First-principles data

Within PET-OMAD-S (machine-learned potential), Ag2CuVTe4 (P-42m, no. 111) is found to have a B0 of 20 GPa.
BaAs2B2O7 (R32) (on the lattice of BaSb2B2O7) was studied in r2SCAN (remark: doubtful), where its lowest Γ-point phonon frequency excluding acoustic modes (imaginary reported as negative) equals 49.61 cm^-1, its one-third of the trace of the high-frequency dielectric tensor equals 3.327, its n_avg (long-wavelength limit, mean over directions) equals 1.824 and its signed birefringence (nε − nω) equals -0.138.
Al2BAs3 (P3m1, no. 156) (+1% biaxial strain parallel to (0001)) was studied in MACE-MPA-0 (machine-learned potential), where its atomic volume equals 20.8 Å³ per atom.
Within HSE06, Na2BaSrP2 (P-4m2) (remark: without LO-TO splitting) is found to have a maximum zone-center phonon frequency (no LO-TO splitting) of 228 cm^-1.